O diffusion along the Σ9 (221)[1-10] symmetric tilt grain boundary in bcc W by r²SCAN (remark: this method missed its lab check) → ΔE_seg (reference: most stable solute site in bulk W, negative = segregation favored) -3.53 eV